Q: What does HSE06 give for the (010) facet of LuBiO₄ (#15) (film 16.4 angstroms in thickness)?
A: The γ_surf is 1.2 J m⁻².

Task: estimate the EAM (force field) result for the (001) facet of Au₃Cu (#59) (film 9.8 angstroms in thickness).
Answer: γ_surf 1.1 J m⁻²

Task: estimate the PBEsol result for the (110) facet of Ca₂W₂N₅ (#12) (film 14.0 angstroms in thickness).
Answer: γ_surf 1.2 J m⁻²

Task: estimate the HSE06 result for the (100) facet of TaNb₂Mo₅ (#139) (film 4.5 angstroms in thickness) (remark: doubtful: it includes the strain energy of another functional's geometry).
Answer: γ_surf 3.0 J m⁻²

Task: estimate the HSEsol result for the (11-20) facet of NaLiBe₂P₂ (#164) (film 9.1 angstroms in thickness) (remark: doubtful: it includes the strain energy of another functional's geometry).
Answer: γ_surf 0.8 J m⁻²

Q: What does SevenNet-0 (machine-learned potential) give for the (010) facet of La₆Co₂N (#12) (film 5.7 angstroms in thickness)?
A: The γ_surf is 0.3 J m⁻².

Q: What does LDA give for the (110) facet of PuIn (#123) (film 11.0 angstroms in thickness) (remark: doubtful: it includes the strain energy of another functional's geometry)?
A: The γ_surf is 1.2 J m⁻².

Task: estimate the PBEsol result for the (100) facet of MgCdZn₄O₆ (#12) (film 6.5 angstroms in thickness).
Answer: γ_surf 0.9 J m⁻²

Task: estimate the HISS result for the (100) surface of ScRuPtSn (I-4m2) (8.6 Å film) (remark: doubtful: it includes the strain energy of another functional's geometry).
Answer: γ_surf 1.9 J m⁻²

Q: What does HSE12 give for the (001) facet of V₃Mo₃Al (#2) (film 11.4 angstroms in thickness) (remark: doubtful: it includes the strain energy of another functional's geometry)?
A: The γ_surf is 2.8 J m⁻².

Q: What does r²SCAN+SOC give for the (010) facet of TaSiC₂ (#8) (film 4.9 angstroms in thickness) (remark: doubtful: it includes the strain energy of another functional's geometry)?
A: The γ_surf is 2.0 J m⁻².

Task: estimate the HSE06 result for the (100) facet of W₇Ag (#65) (film 6.3 angstroms in thickness) (remark: doubtful: it includes the strain energy of another functional's geometry).
Answer: γ_surf 3.6 J m⁻²